1. GaInYN₃ (No. 4): r2SCAN+SOC (remark: doubtful: it includes the strain energy of another functional's geometry) ΔH_f -0.80 eV/atom
2. Zn₂ZrMg (No. 225), (110) slab, thickness t = 16.1 Å: PBEsol E_surf 1.34 J/m^2